Calculated properties

We ran r²SCAN on Zr6IrBi2 [P-62m] and found that its bulk modulus B0 is 118 GPa.

We ran r²SCAN on ScMgRh₄Ga₂ [P4/mmm, No. 123] and found that its bulk modulus B0 is 178 GPa.